CdSe in Pmmn | r²SCAN-L (remark: doubtful: it includes the strain energy of another functional's geometry) | heat of formation: -0.63 eV per atom [expt.: CdSe (α (hexagonal), P63mc): formation enthalpy -136 kJ/mol (298 K)]
Co2NiIr2Al5 in Cm | MACE-MPA-0 (machine-learned potential) | heat of formation: -0.74 eV per atom
IrSnSe4 in C2/m, ultrathin sheet, 1 layer | LDA (remark: doubtful: it includes the strain energy of another functional's geometry) | heat of formation: -0.18 eV per atom
ZrMoGe in Pnma | r²SCAN+SOC (remark: doubtful: it includes the strain energy of another functional's geometry) | heat of formation: -0.65 eV per atom
double perovskite La2NiRuO6 | r²SCAN | heat of formation: -2.51 eV per atom
Ho2O3 in P-3m1 | MACE-MPA-0 (machine-learned potential) (remark: not the ground state) | heat of formation: -3.71 eV per atom [expt.: Ho2O3 (Ia-3): formation enthalpy -1882.4 kJ/mol, or -3.902 eV/atom (298 K)]
RuIr5 in P4/mmm | HSE06 (remark: doubtful: it includes the strain energy of another functional's geometry) | heat of formation: -0.01 eV per atom
V3Mo5 in P4/mmm | PET-MAD-S 1.6 (machine-learned potential) | heat of formation: -0.14 eV per atom
LaAg3Al in I4mm | PBEsol | heat of formation: -0.24 eV per atom
Cs2PtH4 in P42/mnm | LDA (remark: doubtful: it includes the strain energy of another functional's geometry) | heat of formation: -0.49 eV per atom
SnPt3S4Se4 in P-3m1 | PET-OMat-S+D3(BJ) (machine-learned potential) (remark: doubtful: it relaxed to a cell whose proportions differ from the given one's by over 8%) | heat of formation: -0.41 eV per atom
Bi2Sb2SeTe5 in Imm2 | PBEsol | heat of formation: -0.05 eV per atom
CaAu2GaAl in P4/nmm | HSE06 (remark: doubtful: it includes the strain energy of another functional's geometry) | heat of formation: -0.61 eV per atom
YLuF6 in Fm-3m | PET-MAD-S 1.6 (machine-learned potential) | heat of formation: -4.38 eV per atom
Nb2CrMo3 in R-3m | PET-OMat-S (machine-learned potential) | heat of formation: 0.08 eV per atom
V2CrPd in Ama2 | LDA (remark: doubtful: it includes the strain energy of another functional's geometry) | heat of formation: -0.03 eV per atom